## AgAu4Zn2Si in R-3m
r2SCAN meta-GGA results
reflectivity for light of wavelength 450 nm: 73 %
reflectivity for light of wavelength 550 nm: 75 %
reflectivity for light of wavelength 633 nm: 77 %
reflectivity for light of wavelength 650 nm: 78 %

## Ti₄ScN₆ in No. 63
r2SCAN meta-GGA results
reflectivity for light of wavelength 450 nm: 39 %
reflectivity for light of wavelength 550 nm: 32 %
reflectivity for light of wavelength 633 nm: 28 %
reflectivity for light of wavelength 650 nm: 28 %

## Mg3Pd2Pt in P-3m1
r2SCAN meta-GGA results
reflectivity for light of wavelength 450 nm: 54 %
reflectivity for light of wavelength 550 nm: 65 %
reflectivity for light of wavelength 633 nm: 68 %
reflectivity for light of wavelength 650 nm: 69 %

## IrScGe in No. 62
r2SCAN meta-GGA results
reflectivity for light of wavelength 450 nm: 45 %
reflectivity for light of wavelength 550 nm: 45 %
reflectivity for light of wavelength 633 nm: 47 %
reflectivity for light of wavelength 650 nm: 47 %

## Sn₃Rh₉La₃Si₂ in No. 189
r2SCAN meta-GGA results
reflectivity for light of wavelength 450 nm: 45 %
reflectivity for light of wavelength 550 nm: 50 %
reflectivity for light of wavelength 633 nm: 52 %
reflectivity for light of wavelength 650 nm: 53 %

## RbBaAg2Te4 in I4mm
r²SCAN+rVV10 results
reflectivity for light of wavelength 450 nm: 19 %
reflectivity for light of wavelength 550 nm: 12 %
reflectivity for light of wavelength 633 nm: 47 %
reflectivity for light of wavelength 650 nm: 53 %

## InYb₂Ge₂ in No. 127
r2SCAN meta-GGA results
reflectivity for light of wavelength 450 nm: 52 %
reflectivity for light of wavelength 550 nm: 50 %
reflectivity for light of wavelength 633 nm: 51 %
reflectivity for light of wavelength 650 nm: 52 %

## Nb₁₄TaGe in No. 123
r2SCAN meta-GGA results
reflectivity for light of wavelength 450 nm: 54 %
reflectivity for light of wavelength 550 nm: 56 %
reflectivity for light of wavelength 633 nm: 64 %
reflectivity for light of wavelength 650 nm: 65 %